Calculated properties

antiperovskite Sr3SnO (space group Pm-3m), Lu_Sr center, 1 in 24 / HSE06 / computed E_gap (HOMO-LUMO): 0.000 eV